a-SiO2 with a surface OH coverage of 4.1 per nm², reaction O-H* + Ru(dmpd)2 → O-Ru(dmpd)* + Hdmpd (Ru(dmpd)2 = bis(2,4-dimethylpentadienyl)ruthenium) at a full inhibitor layer of (dimethylamino)trimethylsilane (bound by SiMe3(NMe2) + H* → SiC3H9* + C2H7N; 2.8 per nm²), 1.45 nm² of surface per supercell
functional: r2SCAN+rVV10
remark: not checked against measurements; from a constrained structure, not a true saddle; one patch of a glass that a learned potential made; the slab has a lower form
transition-state energy (relative to the separated reactants): 2.60 eV
activation barrier (from the adsorbed state): 3.19 eV
shift of the transition-state energy by the inhibitor (inhibited less uninhibited surface, each at its best site): 2.49 eV